| crystal | space group | system | theory | remark | hole mass (harmonic mean over directions) [m_e] |
|---|---|---|---|---|---|
| trigonal Se1 Si1 Sr3 | P3m1 | - | DFT-r2SCAN | doubtful | 0.607 |
| trigonal Mg1 O6 Zn5 | P3m1 | at the lattice parameters of CdZn5O6 | DFT (LDA) | - | 0.547 |
| AlN | Fm-3m | at 1.5 GPa | DFT-PBE | - | 0.646 |
| trigonal ordered In0.5Al0.5N | P3m1 | (0001)-plane biaxial strain: +0.5% | RPBE+D3 | - | 0.441 |